Simulation summary

When hexagonal Os (P6$_{3}$/mmc, No. 194) (6 GPa) is calculated with GGA-PBE, the volumetric strain is -1.419 %.

When rhombohedral Sc$_{4}$YAl$_{2}$N$_{7}$ (R3m, No. 160) (8 GPa) is calculated with GGA-PBE, the volumetric strain is -3.648 %.

We ran GGA-PBEsol on rhombohedral Al$_{8}$C$_{3}$N$_{4}$ (R$\bar{3}$m, No. 166) (5 GPa) and found that its volumetric strain is -2.637 %.

When rhombohedral BiFeO3 (R3c) (at 4 GPa) is calculated with r²SCAN, the volumetric strain is -3.176 %.

We ran GGA-PBE on LaFeS3 (R3m) (at 3 GPa) and found that its volumetric strain is -7.123 %.

We ran GGA-PBEsol on tetragonal Li$_{3}$PS$_{4}$ (I$\bar{4}$2m, No. 121) (2.5 GPa) and found that its volumetric strain is -6.135 %.

When tetragonal Mg$_{2}$Co$_{3}$Cu$_{3}$C$_{2}$ (P$\bar{4}$m2, No. 115) (7.5 GPa) is calculated with r²SCAN, the volumetric strain is -3.818 %.

We ran GGA-PBEsol on HfMoO5 (I4mm) (at 7.5 GPa) and found that its volumetric strain is -5.524 %.